Q: What does DFT-r2SCAN give for O diffusion along the coincidence interface of Cu(111) with N-terminated wurtzite AlN(000-1) (13:9 lattice match, 13.9° rotation, strains of -2.2% and -2.2% in AlN) (remark: this method missed its lab check; an idealized interface; the cell's two interfaces act on each other across the thin layer)?
A: The energy of the substitutional O above the most stable state of O there is 0.23 eV.